Crystal	Space group	System	Method	Result
Pb₃SnC₂Ge₂	Pmm2	-	r²SCAN	maximum first-shell Sn–neighbour separation r_max 2.274 Å
Ag₅Sn intermetallic	C2	biaxially strained by -3% in the (100) plane	r²SCAN	maximum first-shell Sn–neighbour separation r_max 3.033 Å; strain along the (100) plane normal 4.094 %
Sn₃Si₆C	Imm2	at p = 4 GPa	r²SCAN	maximum first-shell Sn–neighbour separation r_max 2.532 Å; ΔV/V -4.352 %
barium tin sulfide (Ba₃SnS₄)	Pmm2	-	r²SCAN	maximum first-shell Sn–neighbour separation r_max 2.995 Å